Simulation summary

## BCa₃N₃ (P4/mmm)
r2SCAN results
shear modulus G: 30.5 GPa
Young's modulus (Y): 82.1 GPa
Poisson's ratio: 0.34
density ρ: 2.82 g/cc
bulk modulus B: 87.6 GPa
AU: 5.5

## Na₃O₂S₂V (Pbca)
r²SCAN shifted to the HSE06 gap results
photon energy hν at the 1 per micron onset of direct absorption: 3.42 eV
calculated onset energy in excess of the band gap Eg: 0.04 eV
photon energy hν at the 10 per micron onset of direct absorption: 3.45 eV
direct optical absorption coefficient α at λ = 589 nm: 0.00 per μm
limiting efficiency of a 0.5-micrometre-thick solar cell based on the direct absorption spectrum: 1.6 %

## Mg2Ag7Sn2Sb (Cmmm)
r2SCAN results
free-carrier plasma frequency: 5.52 eV
RMS Fermi velocity: 8.82 ×10⁵ m/s
ρ0 × λ: 15.2 ×10⁻¹⁶ Ω m²
plasma frequency along the direction where it is lowest: 4.41 eV
Drude plasma energy (maximum over directions): 6.35 eV
ρ0λ along the best axis: 11.7 ×10⁻¹⁶ Ω m²

## YZr₅N₄ (yttrium zirconium nitride) (C2/m)
r2SCAN results
PDOS(EF) of yttrium 4d orbitals per eV per atom of Y: 0.19
PDOS(EF) of zirconium 4d orbitals per eV per atom of Zr: 0.61
PDOS(EF) of nitrogen 2p orbitals per eV per atom of N: 0.077

## Ca₂Au₄Ga₃Ge (calcium gold gallium germanide) (P4̄m2)
r2SCAN results
lightness in the CIE L*a*b* color space: 86
CIE a*: -1
b* value: 7
chroma C*: 7

## Ca2IrGa (R3m)
r²SCAN+rVV10 results
reflectance at 450 nm: 53 %
reflectance at 550 nm: 47 %
reflectance at 633 nm: 41 %
reflectance at 650 nm: 41 %

## Y-Rh-Pd compound Y₇Rh₂Pd₂ (Imm2)
r2SCAN results
electric field gradient (EFG) Vzz at rhodium nuclei: -7.62 ×10²¹ V/m²
quadrupole asymmetry parameter for rhodium: 0.72

## bismuth ferrite (C2/c)
r²SCAN+U results
magnetization M: 0.00 μB per atom
experiment: BiFeO3 (perovskite): saturation moment per atom 0.01 μB (in a saturating field, 5 K, weak ferromagnetism of canted antiferromagnet, epitaxial film, SQUID magnetometry)